DFT results

[r²SCAN+rVV10] polar orthorhombic (Pca21) HfO₂ with Si on 6.25% of the cation sites, (001) film at -1% biaxial strain, one quasi-random Hf30Si2O64 cell, uniform polarization reversal with the polar and spacer layers swapping roles (remark: this method missed its lab check; real films switch at far lower fields): intrinsic coercive field from max. dE/dP along the path, forward switching = 10.5 MV/cm, intrinsic switching field from the maximum slope of the energy path, backward = 11.1 MV/cm
[r²SCAN + a wind-force scattering model] Al2Ti (Cmmm), jump of one host Ti atom into a neighboring Ti vacancy, 2.99 Å jump with fractional vector 0.5, 0.19, 0, with the a axis shorter than b (remark: this method missed its lab check; rough, as the atom's moment jumps along the path; not relaxed in its magnetic state; its sign is often wrong in transition metals): electron-wind parameter K = ρZ_wind for I ∥ jump vector, counted negative when the wind drives the atom along the electron flow = -27 micro-ohm cm, product of wind effective charge and resistivity, K = ρZ*_wind, current along the a axis (negative if the atom is pushed with the electrons) = -111 micro-ohm cm, effective wind charge number times resistivity, K, current along the b axis (negative if the atom is pushed with the electrons) = 35 micro-ohm cm
[HSE06 ΔSCF on r²SCAN+rVV10 geometries] bare, unpassivated amorphous InGaZnO₄, Cl atom (bonded to Si, and to Ga of the surface) of intact adsorbed SiHCl3, coverage 0.86 per nm² (remark: its lab check passed, but had no case like this; one small patch, and a learned potential made the glass; partly dissociated, with a bond stretched by over 18%; at best metastable, as a reacted form is lower): Cl 2p3/2 core-level binding energy (CLBE, from the surface's pre-adsorption vacuum level, aligned to one measured peak) = 205.25 eV
[r²SCAN + T-matrix and Boltzmann transport] c-BAs, Ge-on-B substitution (Ge_B), charge +1, no free-carrier scattering (remark: this method missed its lab check on dopants that give free carriers): critical defect concentration for a 10% drop in κ_L at room temperature = 6.3e+17 cm^-3, critical defect concentration for a 50% drop in κ_L at room temperature = 7.4e+18 cm^-3